Simulation summary

crystal & case & functional & remark & net number of Ir atoms deposited per unit area per cycle at 300 °C [atoms/nm²] & net number of Ir atoms deposited per unit area per cycle at 400 °C [atoms/nm²] \\
\hline
thermal ALD of Ir on Ir(100) from IrCp(CO)2, then H2O & doses: 10 Pa for 2 s then 100 Pa for 10 s, with 5 s purges & a mean-field microkinetic model on rev-vdW-DF2 (worse than guessing on published processes) & this model missed its lab check; the precursor already loosens a ligand as it lands; the model has no sink for the precursor's carbon, so any that stays limits growth; self-limited growth & 3.5 & 3.4 \\